Calculated properties

r2SCAN predicts that Ni2NCl in P-4m2 has an electronic density of states near the Fermi level (within about 0.2 eV) of 0.350 states/eV per atom and a mean Fermi speed of 1.347 10⁵ m/s.
r2SCAN predicts that PbSrHf2O6 in P4mm (remark: without LO-TO splitting) has a maximum zone-center phonon frequency (no LO-TO splitting) of 769 cm^-1.
MACE-MPA-0 (machine-learned potential) predicts that KCoSe2 in C2/c (remark: not the ground state; without LO-TO splitting) has a maximum zone-center phonon frequency (no LO-TO splitting) of 236 cm^-1.
PBEsol predicts that FeNiB2 in Pmn21 has a ΔEf of -0.41 eV per atom.
PBE+D3(BJ) predicts that WMoS3Se in P3m1 has a calculated min. direct gap of 1.134 eV.
PET-MAD-S 1.6 (machine-learned potential) predicts that InVO2S2 in Cmmm has a compression modulus of 127 GPa.
PBEsol predicts that As2O3 in Fdd2 has a mh* (harmonic average over directions) of 1.324 m_e.
r2SCAN predicts that Cs2S3 in Cmc21 ([010]–[001] shear strain: +1.8%) has an average nearest-neighbour interatomic distance of 2.631 angstrom, a shortest S–X distance (X in the first shell) of 2.081 angstrom and a longest S bond length in the first coordination shell of 2.081 angstrom.
rev-vdW-DF2 gives Ti2Ag in I4/mmm ((001) plane strained biaxially by +1%) an electronic density of states near the Fermi level (within about 0.2 eV) of 0.677 states/eV per atom and a mean Fermi speed of 3.437 10⁵ m/s.
SevenNet-l3i5 (machine-learned potential) gives MoMn3O8 in P2/m (under biaxial strain of +2% in the (001) plane, other dimensions fixed) a ΔE vs. the undeformed cell of 9.123 meV atom⁻¹ and an average in-plane normal stress (+ tensile, − compressive) of 6.508 GPa.
r2SCAN predicts that Pd2Co2GeSi in P-6m2 (remark: not the ground state) has an electronic density of states near the Fermi level (within about 0.2 eV) of 0.380 states/eV per atom, a spin polarization around the Fermi energy of -29.36 % and a highest spin magnetic moment among all atomic sites of 1.665 μ_B.
PBEsol gives hexagonal ZrP (remark: without LO-TO splitting) a maximum zone-center phonon frequency (no LO-TO splitting) of 392 cm^-1.
PBEsol gives SrGa2TiO6 in P4/mmm an electron effective mass of 0.95 m_e.
revPBE+U predicts that MnS in R-3m (uniaxial [0001] strain of +1.6%, laterally clamped) has a highest spin magnetic moment among all atomic sites of 4.526 μ_B. Experiment gives unstrained MnS (α, Fm-3m) an ordered moment of 5 μB (for Mn, low temperature, neutron diffraction).
PBEsol+SOC predicts that Al3InSb4 in Pm-3m has a calculated band gap Eg of 0.00 eV.
PBEsol0 predicts that Ga4Se3S in P3m1 has a calculated min. direct gap of 2.258 eV.
r2SCAN gives Tl2LaLuS4 in C2/m (on the lattice of Cs2LaLuS4) (remark: doubtful) an electron effective mass of 1.31 m_e.
PBE predicts that CuAu-ordered Ga2PAs (remark: doubtful) has a mean electronic dielectric constant ε∞ of 12.87.
PBE predicts that W2CoNi in Pmmm (under biaxial strain of +2.25% in the (001) plane, other dimensions fixed) has an average nearest-neighbour interatomic distance of 2.651 angstrom, a shortest Co–X distance (X in the first shell) of 2.664 angstrom and a longest Co bond length in the first coordination shell of 2.730 angstrom.
PET-OMat-S (machine-learned potential) gives TiNbCo4Al2 in P-4m2 (-1% biaxial strain in the (001) plane) an atomic volume of 12.8 Å3/atom.
PET-OMAD-S (machine-learned potential) predicts that HfTi3O8 in C2/m (+3% biaxial strain in the (100) plane, other dimensions held) has a ΔE vs. the undeformed cell of 30.16 meV atom⁻¹ and an average in-plane normal stress (+ tensile, − compressive) of 14.06 GPa.
PBEsol gives TiTaCo6 in P4/mmm ((100) plane strained biaxially by +1.5%) an electronic density of states near the Fermi level (within about 0.2 eV) of 1.120 states/eV per atom, a spin polarization around the Fermi energy of -66.16 % and a highest spin magnetic moment among all atomic sites of 0.999 μ_B.
r2SCAN gives Ge6SeTe5 in Cm (+1% biaxial strain in the (001) plane) an electron effective mass of 0.24 m_e.
LDA predicts that InFeSe2 in I4/mcm (remark: doubtful) has a calculated band gap Eg of 0.00 eV.
MACE-MPA-0 (machine-learned potential) gives PbHgS2 in P3m1 an atomic volume of 31.7 Å3/atom.
revPBE+D3(BJ) gives MgH4ZnO4 in P2/m (remark: doubtful: it includes the strain energy of another functional's geometry) a ΔEf of -1.41 eV per atom.
PBE+D3(BJ) gives W3MoS8 in P-6m2 (under biaxial strain of +2.4% in the (0001) plane, other dimensions fixed) an average nearest-neighbour interatomic distance of 2.422 angstrom, a shortest Mo–X distance (X in the first shell) of 2.418 angstrom and a longest Mo bond length in the first coordination shell of 2.418 angstrom.
PBEsol gives Cd4Zn4S3Te5 in P3m1 an atomic volume of 27.5 Å3/atom.
r2SCAN predicts that Ag2Ga in P-62m has an a-axis lattice constant of 7.771 angstrom, a c-axis length of 2.878 angstrom, a ρ_calc of 9.448 g/cc and an average nearest-neighbour interatomic distance of 2.750 angstrom.
rev-vdW-DF2 gives MnCl2 in C2/m (uniaxial [100] strain of +2%, laterally clamped) a highest spin magnetic moment among all atomic sites of 4.408 μ_B, a ΔE vs. the undeformed cell of 1.203 meV atom⁻¹ and an applied uniaxial stress (σ > 0 for tension) of 1.145 GPa.
PBEsol predicts that CrSeO4 in C2/c has an atomic volume of 15.4 Å3/atom.
PBEsol predicts that an ultrathin sheet of CrSbS3 (in-plane εxx = εyy = +1.2%) has an electronic density of states near the Fermi level (within about 0.2 eV) of 0.481 states/eV per atom, a spin polarization around the Fermi energy of 91.85 %, a highest spin magnetic moment among all atomic sites of 2.728 μ_B, a ΔE vs. the undeformed cell of 1.067 meV atom⁻¹ and a mean in-plane stress (σxx + σyy)/2 (negative in compression) of 0.781 N/m.